G0W0@ωB97X-D3(BJ)//ωB97X-D3(BJ) run on gaseous CoH(iPr-amd), name: (N,N'-diisopropylacetamidinato)hydridocobalt (remark: not checked against measurements) finished: ionisation energy of occupied level 37, counted from the highest, degenerate levels grouped = 17.5 eV, ionisation energy of occupied level 38, counted from the highest, degenerate levels grouped = 18.9 eV, ionisation energy of occupied level 39, counted from the highest, degenerate levels grouped = 20.2 eV, ionisation energy of occupied level 40, counted from the highest, degenerate levels grouped = 22.4 eV, ionisation energy of occupied level 41, counted from the highest, degenerate levels grouped = 23.6 eV, ionisation energy of occupied level 42, counted from the highest, degenerate levels grouped = 23.6 eV